Formula & Space group & Functional & Remark & Energy of mixing from BaLaZn4 and BaLaIn4 in the P6/mmm structure [meV/atom] \\
\hline
BaLaZn$_2$In$_2$ & P$\bar{3}$m1 & PBEsol & doubtful: the cell and its end members may not have kept one structure & -55.06 \\